DFT results

We ran DFT-PBEsol on ordered Hf0.5Ti0.5Ge (space group Cmmm, no. 65) (under biaxial strain of +1.5% in the (100) plane) and found that its longest distance from Hf to its first shell of neighbours is 3.128 Å and its strain normal to the (100) plane is -1.308 %.

We ran DFT (LDA) on ordered Hf0.5Zr0.5O2 (space group Pmmn, no. 59) (under biaxial strain of -1.6% in the (001) plane) and found that its longest distance from Hf to its first shell of neighbours is 2.292 Å and its strain normal to the (001) plane is 0.773 %.

We ran DFT-PBEsol on ZrHf2NbN4 (zirconium hafnium niobium nitride) (space group Cmmm, no. 65) (-2.4% uniaxial deformation along [010]) and found that its longest distance from Hf to its first shell of neighbours is 2.248 Å and its mean transverse strain is 0.379 %.

When HfTa3Si4 (space group Pmmm) (at 5 GPa) is calculated with DFT-PBEsol, the longest distance from Hf to its first shell of neighbours is 2.968 Å and the change in volume is -2.722 %.

We ran DFT-PBEsol on ordered Hf0.75Zr0.25O2 (space group Pmm2, no. 25) and found that its longest distance from Hf to its first shell of neighbours is 2.064 Å.

When ordered Hf0.25Zr0.25Ti0.5Si (space group Pm, no. 6) (under biaxial strain of +1% in the (001) plane) is calculated with DFT-PBE, the longest distance from Hf to its first shell of neighbours is 2.841 Å and the strain normal to the (001) plane is -0.831 %.

We ran DFT-PBE on GeHfO4 (space group Cmmm, no. 65) (-0.8% uniaxial deformation along [001]) and found that its longest distance from Hf to its first shell of neighbours is 2.125 Å and its mean transverse strain is 0.249 %.

When HfTiO4 (space group C2/m) (-1.5% uniaxial strain along [010]) is calculated with DFT-PBEsol, the longest distance from Hf to its first shell of neighbours is 2.151 Å and the mean transverse strain is 0.565 %.

When HfCo5NiGe6 (space group Cmm2) is calculated with DFT (r2SCAN) (remark: doubtful: the run may have ended in a false, metastable or unconverged electronic or spin state), the longest distance from Hf to its first shell of neighbours is 3.204 Å.

When Hf5N5O2 (space group C2/m, no. 12) (under biaxial strain of +0.8% in the (001) plane) is calculated with DFT-PBE, the longest distance from Hf to its first shell of neighbours is 2.374 Å and the strain normal to the (001) plane is -0.554 %.

When the Sc-Hf-Nb compound ScHf2Nb (space group Pmm2, no. 25) (under biaxial strain of -1.5% in the (001) plane) is calculated with DFT-PBE, the longest distance from Hf to its first shell of neighbours is 3.316 Å and the strain normal to the (001) plane is 1.501 %.

We ran DFT-PBE on HfZr3O8 (space group P1) (+1.5% uniaxial strain along [001]) and found that its longest distance from Hf to its first shell of neighbours is 2.286 Å and its mean transverse strain is -0.371 %.

We ran DFT-PBE on Hf4CN3 (space group Pmmm, no. 47) (+2.4% uniaxial deformation along [001]) and found that its longest distance from Hf to its first shell of neighbours is 2.330 Å and its mean transverse strain is -0.570 %.

We ran DFT (LDA) on HfZr2O6 (hafnium zirconium oxide) (space group Immm, no. 71) (pressure: 2.5 GPa) and found that its longest distance from Hf to its first shell of neighbours is 2.159 Å and its change in volume is -0.884 %.

We ran DFT-PBE on ordered Hf0.5Zr0.5GeO4 (space group C2/m, no. 12) (+0.5% uniaxial deformation along [010]) and found that its longest distance from Hf to its first shell of neighbours is 2.113 Å and its mean transverse strain is -0.163 %.

We ran DFT (r2SCAN) on CaPbHf2O6 (calcium lead hafnium oxide) (space group Amm2, no. 38) and found that its longest distance from Hf to its first shell of neighbours is 2.194 Å.

When HfSi2O6 (space group C222, no. 21) (-2% uniaxial deformation along [010]) is calculated with DFT-PBE, the longest distance from Hf to its first shell of neighbours is 1.944 Å and the mean transverse strain is 0.667 %.

When Hf2WTiO8 (hafnium tungsten titanium oxide) (space group C2/m, no. 12) (under biaxial strain of +0.8% in the (010) plane) is calculated with DFT-PBE, the longest distance from Hf to its first shell of neighbours is 2.124 Å and the strain normal to the (010) plane is -0.610 %.

We ran DFT-PBEsol on the Sr-Hf compound SrHf7 (space group Pmm2, no. 25) (under biaxial strain of +2.25% in the (001) plane) and found that its longest distance from Hf to its first shell of neighbours is 3.397 Å and its strain normal to the (001) plane is -1.522 %.

We ran DFT-PBEsol on ordered SrHf0.5Zr0.5N2 (space group C2/m, no. 12) (+3% uniaxial deformation along [100]) and found that its longest distance from Hf to its first shell of neighbours is 2.254 Å and its mean transverse strain is -0.513 %.

We ran PBE+D3(BJ) on Hf2SnPtS8 (hafnium tin platinum sulfide) (space group P2/m, no. 10) (-0.8% uniaxial deformation along [100]) and found that its longest distance from Hf to its first shell of neighbours is 2.543 Å and its mean transverse strain is 0.186 %.

When hafnia (HfO2) (space group Pca21, no. 29) (under biaxial strain of -2% in the (001) plane) is calculated with DFT-PBEsol, the longest distance from Hf to its first shell of neighbours is 2.189 Å and the strain normal to the (001) plane is 1.383 %.

We ran DFT (r2SCAN) on FeB-type hafnium monosilicide (+2% uniaxial deformation along [100]) and found that its longest distance from Hf to its first shell of neighbours is 2.912 Å and its mean transverse strain is -0.554 %.